DFT results

At the r2SCAN level, Al boundary self-diffusion along the Σ5 (210)[001] symmetrical tilt GB in fcc Al (remark: this method missed its lab check; may depend on the cell's width) shows a migration barrier of the Al self-interstitial (along [1-20]) of 0.69 eV.